Calculated properties

We ran r2SCAN+rVV10 on a Janus monolayer of SnS-type Sn2SeTe with the SnSe half above and the SnTe half below (uniform polarization reversal at fixed lattice, at the transition state) (remark: not checked against measurements) and found that its distance from 5-fold coordinated tin to the nearest selenium atom is 2.68 Å, its maximum Sn-Se distance for Sn with 5 neighbors is 3.44 Å, its distance from 5-fold coordinated tin to the nearest tellurium atom is 2.89 Å and its maximum Sn-Te distance for Sn with 5 neighbors is 3.25 Å.